Simulation summary

YRh<sub>4</sub>In<sub>3</sub> in R-3m | r²SCAN | imaginary part of the interband dielectric function at 0.5 eV: 38 | imaginary part of the interband dielectric function at 0.75 eV: 29 | imaginary part of the interband dielectric function at 1 eV: 24 | imaginary part of the interband dielectric function at 1.25 eV: 23 | imaginary part of the interband dielectric function at 1.5 eV: 23 | imaginary part of the interband dielectric function at 2 eV: 17
FeAl<sub>2</sub>O<sub>4</sub> in I4<sub>1</sub>/amd | GW (G₀W₀@r2SCAN) | calculated minimum direct band gap: 3.60 eV | calculated SOC-corrected band gap: 3.35 eV | quasiparticle renormalization factor Z at the VBM: 0.71 | spectral weight of the quasiparticle peak at the CBM: 0.84
BaIrGa in P6<sub>3</sub>/mmc, 193Ir nuclear gamma resonance (NGR) spectrum | r²SCAN | δ(Ir) relative to metallic Ir: 1.18 mm/s
IrCu<sub>2</sub>Ga<sub>8</sub> in C2/m | r²SCAN | imaginary part of the interband dielectric function at 0.5 eV: 109 | imaginary part of the interband dielectric function at 0.75 eV: 70 | imaginary part of the interband dielectric function at 1 eV: 49 | imaginary part of the interband dielectric function at 1.25 eV: 35 | imaginary part of the interband dielectric function at 1.5 eV: 31 | imaginary part of the interband dielectric function at 2 eV: 28